Computed values

crystal & symmetry & case & theory & remark & result \\
\hline
amorphous indium gallium zinc oxide with an atomic ratio of In:Ga:Zn = 2:1:1 & - & O atom (bonded to 4 In; 3.65 Å from the defect) at interstitial H (charge -1; as a hydroxyl; nearest metals Zn at 2.6 Å, In at 2.7 Å, In at 3.0 Å, In at 3.1 Å and In at 3.1 Å) & r2SCAN & such values missed their lab check; a learned potential made the glass; metals trap two of the electrons, and in HSE06 such forms are almost never as stable as charge +1; includes a lasting rearrangement of the glass & ¹⁷O quadrupolar coupling constant C_Q 2.08 MHz; ηQ 0.68 \\
Ni2Si & Pnma & Li on Si's site, rich limits set by the pure elements or spontaneous vacancies, ignoring other compounds & RPBE on r2SCAN geometries & not checked against measurements & dissolution energy of Li from bulk Li (Ni-rich) -0.75 eV; dissolution energy of Li from bulk Li (Si-rich) 0.80 eV \\
initially bare (110)-oriented rutile GeO2 after a surface uptake of 0.9 × 10¹⁴ HCl/cm² & - & surface area of 1.07 nm² per cell & r2SCAN+rVV10 & from a provisional projection; sensitive to the slab's thickness & mean H-O ICOHP for added hydrogen bonded to 1 O -8.86 eV; mean H-O bond order (ICOBI) for added H bonded to 1 O 0.72 \\
amorphous In-Zn oxide (In:Zn = 1:1) & - & O atom (bonded to 3 In and 1 Zn; 3.48 Å from the defect) at interstitial H (charge -1; as a hydroxyl; nearest metals In at 2.5 Å, In at 2.5 Å, In at 2.7 Å, Zn at 2.8 Å and In at 2.9 Å) & HSE06 on r2SCAN geometries & such values missed their lab check; a learned potential made the glass; it may ionize in a larger cell; metals trap two of the electrons, and in HSE06 such forms are almost never as stable as charge +1 & ¹⁷O quadrupolar coupling constant C_Q -1.90 MHz \\
rearranged form of fluorinated β-Ga2O3(010), with terminal F and bridging F & - & recoil ejection of O from the surface, O atom 3.01 Å below the topmost atom, with 4 O-Ga bonds to the surface, 11.9 eV recoil along the outward surface normal, 1.37 nm² cell, 0 K, single trajectory & r2SCAN molecular dynamics & - & outward normal displacement of O at t = 62.15 fs 3.59 Å; outward normal displacement of O at t = 74.59 fs 4.03 Å; outward normal displacement of O at t = 89.99 fs 4.55 Å \\
ZB indium(III) phosphide & - & complex of phosphorus-site selenium and an indium-site vacancy, most favourable atomic arrangement for each defect charge & r2SCAN & the spin is unsure & P_min (q = 0), lowest principal value of the elastic dipole tensor Pij (P > 0 for expansion) -5.8 eV; median of the three elastic dipole tensor eigenvalues for the defect with charge 0 (positive when the crystal tends to expand) -5.4 eV; elastic dipole tensor, max. principal value (q = 0, > 0 for expansion) -0.6 eV \\
3C-carborundum & - & silicon-site aluminum, spin magnetic moments of 1 and 0 μB in charge states 0 and -1, respectively & HSE06 & from an extrapolated curve; such values missed their lab check & ΔE_rel at q = 0, initial geometry q = -1 0.21 eV; mean number of phonons emitted (Huang–Rhys factor) on relaxing in charge state 0 from the charge -1 geometry 3.3 \\
β-ZrF4 (100) facet & - & ligand transfer F* + SiFCl3 → Cl* + SiF2Cl2, which hands Cl to a top Zr atom (originally bonded to 6 F), surface area of 1.54 nm² per cell & HSE06-D3(BJ)//r2SCAN+rVV10 & not checked against measurements & binding energy of the reactant on the surface before reaction (negative if bound) -0.70 eV; energy of the adsorbed products relative to the separated reactants, before desorption -0.57 eV; reaction energy ΔE = E(separated products) − E(separated reactants), lowest-energy surface structure found -0.28 eV \\